{"formula": "the reaction CH3OH* → CH2OH* + H* on Ru(0001) precovered with 5.9 C2H5 per nm²", "case": "1.02 nm² cell", "xc": "harmonic transition-state theory on rev-vdW-DF2", "remark": "this method missed its lab check on clean surfaces' barriers; the barrier may be too high, as the path starts above the reactants' lowest state", "log10 of the forward rate constant in s⁻¹ at 200 °C": 0.7, "log10 of the forward rate constant in s⁻¹ at 300 °C": 2.6, "log10 of the forward rate constant in s⁻¹ at 400 °C": 4.0, "log10 of the reverse reaction rate per site in s⁻¹ at unit coverages and 300 °C": 5.9, "log10 of the reactive uptake coefficient at 300 °C, excluding site blocking by the layer": -10.3}
{"formula": "AlHI₂* → AlHI* + I* on the Al-terminated NiAl(100) surface", "xc": "harmonic transition-state theory on r2SCAN+rVV10//rev-vdW-DF2", "remark": "the same calculation in rev-vdW-DF2 missed its lab check on barriers; the saddle has no imaginary mode on a rigid slab; an earlier saddle may be higher", "log10 of the forward rate constant in s⁻¹ at 200 °C": 12.5, "log10 of the forward rate constant in s⁻¹ at 300 °C": 12.5, "log10 of the forward rate constant in s⁻¹ at 400 °C": 12.5, "log10 of the reverse reaction rate per site in s⁻¹ at unit coverages and 300 °C": 8.4, "log10 of the reactive sticking coefficient at 300 °C": 0.0}
{"formula": "the reaction SiH2I2* → SiH2I* + I* on Si-terminated CoSi2(111) precovered with 3.4 (EtCp) per nm²", "case": "1.49 nm² cell", "xc": "harmonic transition-state theory on RPBE//rev-vdW-DF2", "remark": "the layer has a lower arrangement that the search missed; a lower path may have been missed; no saddle, and the path may rise further; the reactant is unbound in this method, so this means little", "log10 of the forward rate constant in s⁻¹ at 200 °C": -9.5, "log10 of the forward rate constant in s⁻¹ at 300 °C": -5.3, "log10 of the forward rate constant in s⁻¹ at 400 °C": -2.4}
{"formula": "reaction Ru(acac)* → Ru* + acac* on Al/Ru-terminated RuAl(110)", "case": "acac: acetylacetonate", "xc": "harmonic transition-state theory on rev-vdW-DF2", "remark": "this method missed its lab check on barriers", "log10 of the forward rate constant in s⁻¹ at 200 °C": 7.3, "log10 of the forward rate constant in s⁻¹ at 300 °C": 8.2, "log10 of the forward rate constant in s⁻¹ at 400 °C": 8.8, "log10 of the reverse reaction rate per site in s⁻¹ at unit coverages and 300 °C": 8.4}
{"formula": "Hf(NH₂)F* → Hf(NH₂)* + F* on Hf/N-terminated HfN(100)", "xc": "harmonic transition-state theory on rev-vdW-DF2", "remark": "this method missed its lab check on barriers", "log10 of the forward rate constant in s⁻¹ at 200 °C": -4.8, "log10 of the forward rate constant in s⁻¹ at 300 °C": -1.7, "log10 of the forward rate constant in s⁻¹ at 400 °C": 0.4, "log10 of the reverse reaction rate per site in s⁻¹ at unit coverages and 300 °C": 6.8}
{"formula": "reaction Rh(cod)(Cp)* → Rh(cod)* + (Cp)* on Rh(111) precovered with 7.6 O per nm²", "case": "1.57 nm² cell, cod: 1,5-cyclooctadiene", "xc": "harmonic transition-state theory on rev-vdW-DF2", "remark": "this method missed its lab check on clean surfaces' barriers; the layer rearranges into a higher form than its reference, and a lower one may exist; the layer has a lower arrangement that the search missed; the search may have missed a lower arrangement of the layer; the path may rise further; only an estimate, as no saddle converged; may be too fast, as any rise to the separated fragments isn't counted", "log10 of the forward rate constant in s⁻¹ at 200 °C": 3.1, "log10 of the forward rate constant in s⁻¹ at 300 °C": 4.9, "log10 of the forward rate constant in s⁻¹ at 400 °C": 6.1}
{"formula": "CH₃O* → HCHO* + H* on the Al-terminated Ni₂Al₃(10-11) surface", "xc": "harmonic transition-state theory on r2SCAN+rVV10//rev-vdW-DF2", "remark": "the same calculation in rev-vdW-DF2 missed its lab check on barriers; the saddle is mainly another motion than the bond's breaking", "log10 of the forward rate constant in s⁻¹ at 200 °C": -3.0, "log10 of the forward rate constant in s⁻¹ at 300 °C": -0.2, "log10 of the forward rate constant in s⁻¹ at 400 °C": 1.8, "log10 of the reverse reaction rate per site in s⁻¹ at unit coverages and 300 °C": 0.4}
{"formula": "HCHO* dissociation to CH₂* and O* on the PhEt-covered Mo(110) surface (1.7 PhEt/nm²)", "case": "1.75 nm² cell, PhEt: ethylbenzene", "xc": "harmonic transition-state theory on rev-vdW-DF2", "remark": "this method missed its lab check on clean surfaces' barriers; the search may have missed a lower arrangement of the layer", "log10 of the forward rate constant in s⁻¹ at 200 °C": 9.0, "log10 of the forward rate constant in s⁻¹ at 300 °C": 9.8, "log10 of the forward rate constant in s⁻¹ at 400 °C": 10.3, "log10 of the reverse reaction rate per site in s⁻¹ at unit coverages and 300 °C": -5.5}
{"formula": "reaction ZrCl* → Zr* + Cl* on Al-terminated D023-ZrAl₃(110)", "xc": "harmonic transition-state theory on rev-vdW-DF2", "remark": "this method missed its lab check on barriers", "log10 of the forward rate constant in s⁻¹ at 200 °C": -0.8, "log10 of the forward rate constant in s⁻¹ at 300 °C": 1.5, "log10 of the forward rate constant in s⁻¹ at 400 °C": 3.1, "log10 of the reverse reaction rate per site in s⁻¹ at unit coverages and 300 °C": 8.7}
{"formula": "reaction TiCpCl3* + Si* → TiCpCl2* + SiCl* on Si/Ti-terminated C54-TiSi2(131) (axes a < b < c)", "xc": "harmonic transition-state theory on RPBE//rev-vdW-DF2", "remark": "the barrier may be too low, as DFT didn't follow the whole path", "log10 of the forward rate coefficient in s⁻¹ per surface site at 200 °C, for unit coverages of the reactants": 6.0, "log10 of the forward rate coefficient in s⁻¹ per surface site at 300 °C, for unit coverages of the reactants": 7.1, "log10 of the forward rate coefficient in s⁻¹ per surface site at 400 °C, for unit coverages of the reactants": 7.8, "log10 of the reverse reaction rate per site in s⁻¹ at unit coverages and 300 °C": -0.3}
{"formula": "ligand-dissociation step Ir(cyclo[CCHCHCHCH])* ⟶ Ir* + cyclo[CCHCHCHCH]* at the Ir(111) surface", "xc": "harmonic transition-state theory on RPBE//rev-vdW-DF2", "remark": "an adsorbate's ring lies on the surface, and has nearly left its metal", "log10 of the forward rate constant in s⁻¹ at 200 °C": 4.5, "log10 of the forward rate constant in s⁻¹ at 300 °C": 6.0, "log10 of the forward rate constant in s⁻¹ at 400 °C": 7.1}
{"formula": "CH₃CHCHC* → CH₃CCHC* + H* on the Sc/Si-terminated ScSi(010) surface (lattice constants c < a < b)", "xc": "harmonic transition-state theory on optB88-vdW//rev-vdW-DF2", "remark": "the same calculation in rev-vdW-DF2 missed its lab check on barriers", "log10 of the forward rate constant in s⁻¹ at 200 °C": 5.4, "log10 of the forward rate constant in s⁻¹ at 300 °C": 6.6, "log10 of the forward rate constant in s⁻¹ at 400 °C": 7.5, "log10 of the reverse reaction rate per site in s⁻¹ at unit coverages and 300 °C": 4.1}
{"formula": "acac elimination, SiH₃OC(CH₃)(CHC(CH₃)(O))* → acac* + SiH₃*, on Ni/Si-terminated NiSi(010) (b < a < c axis convention)", "case": "acac: acetylacetonate", "xc": "harmonic transition-state theory on rev-vdW-DF2", "remark": "this method missed its lab check on barriers; a lower, chelated state may have been missed", "log10 of the forward rate constant in s⁻¹ at 200 °C": 6.2, "log10 of the forward rate constant in s⁻¹ at 300 °C": 7.6, "log10 of the forward rate constant in s⁻¹ at 400 °C": 8.6}
{"formula": "the reaction NH3* + Br* → NH2* + HBr* on W(110)", "xc": "harmonic transition-state theory on rev-vdW-DF2", "remark": "this method missed its lab check on barriers; a lower path, on which other bonds change too, may exist", "log10 of the forward rate coefficient in s⁻¹ per surface site at 200 °C, for unit coverages of the reactants": -5.5, "log10 of the forward rate coefficient in s⁻¹ per surface site at 300 °C, for unit coverages of the reactants": -2.4, "log10 of the forward rate coefficient in s⁻¹ per surface site at 400 °C, for unit coverages of the reactants": -0.2, "log10 of the reverse reaction rate per site in s⁻¹ at unit coverages and 300 °C": 10.5}
{"formula": "reaction SiH₃CH₃* → SiH₂CH₃* + H* on Si-terminated tetragonal MoSi₂(112) precovered with 1.8 C₆H₆ per nm²", "case": "1.65 nm² cell", "xc": "harmonic transition-state theory on r2SCAN+rVV10//rev-vdW-DF2", "remark": "the same calculation in rev-vdW-DF2 missed its lab check on clean surfaces' barriers", "log10 of the forward rate constant in s⁻¹ at 200 °C": 6.1, "log10 of the forward rate constant in s⁻¹ at 300 °C": 7.0, "log10 of the forward rate constant in s⁻¹ at 400 °C": 7.7}
{"formula": "MoF₆* → MoF₅* + F* on H-precovered, Si-terminated Mo₃Si(110) (14.8 H/nm²)", "case": "1.35 nm² cell", "xc": "harmonic transition-state theory on RPBE//rev-vdW-DF2", "remark": "may be too fast, as any rise to the separated fragments isn't counted", "log10 of the forward rate constant in s⁻¹ at 200 °C": 10.4, "log10 of the forward rate constant in s⁻¹ at 300 °C": 10.8, "log10 of the forward rate constant in s⁻¹ at 400 °C": 11.0}
{"formula": "the reaction SiH3Cl* → SiH2Cl* + H* on Si-terminated IrSi(011) (axes b < a < c) precovered with 8.9 Cl per nm²", "case": "1.57 nm² cell", "xc": "harmonic transition-state theory on rev-vdW-DF2", "remark": "this method missed its lab check on clean surfaces' barriers; the saddle has no imaginary mode on a rigid slab; DFT didn't follow the whole path", "log10 of the forward rate constant in s⁻¹ at 200 °C": 5.9, "log10 of the forward rate constant in s⁻¹ at 300 °C": 6.8, "log10 of the forward rate constant in s⁻¹ at 400 °C": 7.4}
{"formula": "the reaction Si2H6* → 2 SiH3* on Co/Si-terminated CoSi(100) precovered with 13.7 Si per nm²", "case": "1.17 nm² cell", "xc": "harmonic transition-state theory on optB88-vdW//rev-vdW-DF2", "remark": "the same calculation in rev-vdW-DF2 missed its lab check on clean surfaces' barriers", "log10 of the forward rate constant in s⁻¹ at 200 °C": 0.7, "log10 of the forward rate constant in s⁻¹ at 300 °C": 2.6, "log10 of the forward rate constant in s⁻¹ at 400 °C": 3.9, "log10 of the reverse reaction rate per site in s⁻¹ at unit coverages and 300 °C": -8.4, "log10 of the reactive sticking coefficient at 300 °C": -8.6}
{"formula": "the reaction AlCl3* + CuCl* → AlCl4* + Cu* on Al/Cu-terminated η2-CuAl(001) (axes b < c < a)", "xc": "harmonic transition-state theory on r2SCAN+rVV10//rev-vdW-DF2", "remark": "the same calculation in rev-vdW-DF2 missed its lab check on barriers; only an estimate, as no saddle converged; further bonds break past the saddle", "log10 of the forward rate coefficient in s⁻¹ per surface site at 200 °C, for unit coverages of the reactants": 4.6, "log10 of the forward rate coefficient in s⁻¹ per surface site at 300 °C, for unit coverages of the reactants": 6.0, "log10 of the forward rate coefficient in s⁻¹ per surface site at 400 °C, for unit coverages of the reactants": 7.1, "log10 of the reverse reaction rate per site in s⁻¹ at unit coverages and 300 °C": 13.1}
{"formula": "reaction Nb(Cp)* → Nb(cyclo[CCHCHCHCH])* + H* on Si-terminated NbSi2(10-12) precovered with 15.6 Si per nm²", "case": "1.53 nm² cell", "xc": "harmonic transition-state theory on RPBE//rev-vdW-DF2", "remark": "the surface itself rearranges; the layer rearranges into a lower form than its reference; an adsorbed state may be short-lived; the layer has a lower arrangement that the search missed; the saddle has no imaginary mode on a rigid slab; counts from the reactant's rearranged layer; the layer is metastable; the barrier may be too low, as DFT didn't follow the whole path; the saddle is mainly another motion than the bond's breaking; may be too fast, as any rise to the separated fragments isn't counted", "log10 of the forward rate constant in s⁻¹ at 200 °C": -4.2, "log10 of the forward rate constant in s⁻¹ at 300 °C": -1.4, "log10 of the forward rate constant in s⁻¹ at 400 °C": 0.7}
{"formula": "CHCHCH* → CHCHC* + H* on Al/Cu-terminated θ-CuAl₂(101)", "xc": "harmonic transition-state theory on r2SCAN+rVV10//rev-vdW-DF2", "remark": "the same calculation in rev-vdW-DF2 missed its lab check on barriers; the surface itself rearranges", "log10 of the forward rate constant in s⁻¹ at 200 °C": 2.4, "log10 of the forward rate constant in s⁻¹ at 300 °C": 4.3, "log10 of the forward rate constant in s⁻¹ at 400 °C": 5.7, "log10 of the reverse reaction rate per site in s⁻¹ at unit coverages and 300 °C": 3.8}
{"formula": "the reaction CCN* → CN* + C* on Pt(111)", "xc": "harmonic transition-state theory on rev-vdW-DF2", "remark": "this method missed its lab check on barriers", "log10 of the forward rate constant in s⁻¹ at 200 °C": -1.5, "log10 of the forward rate constant in s⁻¹ at 300 °C": 1.0, "log10 of the forward rate constant in s⁻¹ at 400 °C": 2.8, "log10 of the reverse reaction rate per site in s⁻¹ at unit coverages and 300 °C": 3.7}
{"formula": "reaction SiF* + H* → HF* + Si* on Si-terminated ZrSi2(021) (axes c < a < b)", "xc": "harmonic transition-state theory on r2SCAN+rVV10//rev-vdW-DF2", "remark": "the same calculation in rev-vdW-DF2 missed its lab check on barriers", "log10 of the forward rate coefficient in s⁻¹ per surface site at 200 °C, for unit coverages of the reactants": -13.5, "log10 of the forward rate coefficient in s⁻¹ per surface site at 300 °C, for unit coverages of the reactants": -8.9, "log10 of the forward rate coefficient in s⁻¹ per surface site at 400 °C, for unit coverages of the reactants": -5.6, "log10 of the reverse reaction rate per site in s⁻¹ at unit coverages and 300 °C": 6.4}
{"formula": "reaction between surface-bound Ta(CH₃O)(NH₂) and one hydrogen adatom to give Ta(NH₂) and CH₃OH, both adsorbed, on the N-terminated (10-11) face of epsilon-phase TaN", "xc": "harmonic transition-state theory on optB88-vdW//rev-vdW-DF2", "remark": "the same calculation in rev-vdW-DF2 missed its lab check on barriers; the saddle is only one stage's, and another may be higher; DFT didn't follow the whole path", "log10 of the forward rate coefficient in s⁻¹ per surface site at 200 °C, for unit coverages of the reactants": -19.9, "log10 of the forward rate coefficient in s⁻¹ per surface site at 300 °C, for unit coverages of the reactants": -14.1, "log10 of the forward rate coefficient in s⁻¹ per surface site at 400 °C, for unit coverages of the reactants": -10.1, "log10 of the reverse reaction rate per site in s⁻¹ at unit coverages and 300 °C": 4.7}